pristine α-Al2O3(0001), etch step *AlBr + *O + HBr(g) → *AlBr-Br + *O-H (HBr splitting its H-Br bond; once the site has reacted with 1 HBr), periodic slab with a lateral area of 1.37 nm²
functional: r2SCAN+rVV10
vibrational zero-point correction to ΔE_ads of the unreacted molecule: 0.03 eV